Simulation summary

Ca3Pd4Ge4 (Immm) by DFT (PBEsol) => volume per atom 18.5 A^3/atom
Bi2Sn3Se6 (R-3m) by r²SCAN+rVV10 => volume per atom 27.9 A^3/atom
NiCuSnSb (Pmma) by DFT (r2SCAN) => volume per atom 18.0 A^3/atom
Na3SmCl6 (R3) by DFT (r2SCAN) => volume per atom 26.6 A^3/atom
HfTi3C4 (Cmmm) by DFT (r2SCAN) => volume per atom 10.8 A^3/atom
SrInAs (P4/nmm) by DFT (r2SCAN) => volume per atom 30.8 A^3/atom
RaFe2(PO4)2 (P21/c) by r²SCAN+U => volume per atom 13.7 A^3/atom
YZr2N3 (P-3m1) by DFT-LDA => volume per atom 12.2 A^3/atom
GdFe2Si2 (I4/mmm) by DFT (r2SCAN) => volume per atom 15.8 A^3/atom
ZnInGaO4 (P21/m) by r²SCAN+rVV10 => volume per atom 11.6 A^3/atom
NaCu3O2 (Ibam) by hybrid DFT (HSE06) => volume per atom 13.1 A^3/atom
SmGaTe2 (R-3m) by HSE06+D3 => volume per atom 29.9 A^3/atom
Hf3Pd3Al2 (Cmcm) by DFT (r2SCAN) => volume per atom 17.8 A^3/atom
Mg2GaSbN4 (Pmn21) by hybrid DFT (HSE06) => volume per atom 12.8 A^3/atom
Ba24Cr7MoO48 (Cm) by DFT (r2SCAN) => volume per atom 20.3 A^3/atom
CsMgTl11 (C2/m) by r²SCAN+rVV10 => volume per atom 30.4 A^3/atom
Al4SiO8 (C2/m) by DFT (r2SCAN) => volume per atom 9.5 A^3/atom
NiIr8 (I4/mmm) by DFT (r2SCAN) => volume per atom 13.9 A^3/atom
K6PdSi2 (R-3m) by DFT (r2SCAN) => volume per atom 35.0 A^3/atom
NaZn2GaTe4 (I-42m) by r²SCAN+rVV10 => volume per atom 30.7 A^3/atom
BiAl(BO3)2 (C2) by hybrid DFT (HSE06) => volume per atom 14.4 A^3/atom
AlSbSe3 (Cmc21) by r²SCAN+rVV10 => volume per atom 27.6 A^3/atom
IrVO5 (C2/c) by DFT (r2SCAN) => volume per atom 13.1 A^3/atom
Sc4Sb3S (Cmmm) by r²SCAN+rVV10 => volume per atom 23.3 A^3/atom